| Crystal | System | Method | Remark | Result |
|---|---|---|---|---|
| Si(001)-(2×1):Cl | reaction GeH4(g) + Cl* → H* + GeH3Cl(g) (exchange with a surface group; the two bonds swap partners) at a surface Si atom, lateral cell area of 2.36 nm² | HSE06-D3(BJ)//r2SCAN+rVV10 | not checked against measurements | adsorption energy before reaction (negative if bound) -0.17 eV; reaction energy (from the separated reactants to the separated products) 0.28 eV; reaction energy (from the separated reactants to the adsorbed products, before desorption) 0.18 eV; desorption energy of the gaseous product 0.10 eV |
| Ge(100)-(2×1) slab fully Cl-capped at the dimers, one Cl per dimer atom | etch step (*Ge)GeCl3 + H(g) → *Ge• + GeHCl3(g) (H• breaking the last Ge-Ge back bond; once the site has reacted with 2 Cl2), A = 1.28 nm² per surface cell | r2SCAN+rVV10 | not checked against measurements; includes the strain of a crowded layer | adsorption energy before reaction (negative if bound) -0.06 eV; reaction energy (from the separated reactants to the separated products) -2.79 eV; reaction energy (from the separated reactants to the adsorbed products, before desorption) -3.11 eV; desorption energy of the gaseous product 0.32 eV |
| F-terminated α-cristobalite SiO2(101) (4.9 F nm⁻²) | etch step (*O)3SiF + H(g) → (*O)2SiHF + *O• (H• breaking the Si-O back bond, from the Si side), 1.63 nm² slab model | HSE06-D3(BJ)//r2SCAN+rVV10 with a CCSD(T) cluster correction | not checked against measurements | adsorption energy before reaction (negative if bound) -0.01 eV; reaction energy (from the separated reactants to the product) 2.01 eV |
| clean amorphous HfO2 surface | etch step CCl4(g) → CCl3 (near the surface, with no covalent bond to it) + Cl (on 1 Hf), where the CCl3 is held as a cation (CCl4 breaking its C-Cl bond), A = 1.19 nm² per surface cell | HSE06-D3(BJ)//r2SCAN+rVV10 | not checked against measurements; one patch of a glass that a learned potential made | adsorption energy before reaction (negative if bound) -0.97 eV; reaction energy (from the separated reactants to the product) -0.32 eV |